Calculated properties

We ran r2SCAN on Ca3Mg9Ag2 in Immm and found that its cell volume per atom is 25 Å³/atom.